Simulation summary

Task: estimate the r2SCAN result for delta-Pd2Al3 [P-3m1, trigonal].
Answer: density of states within about 0.4 eV of the Fermi level 0.225 states/eV per atom

Task: estimate the r2SCAN result for Te substituting for Br in Be2YN2Br [P-6m2] (1 in 4) (remark: doubtful: the average over energy may be far from the value at the Fermi level itself, and can even change the other way).
Answer: density of states within about 0.4 eV of the Fermi level 0.245 states/eV per atom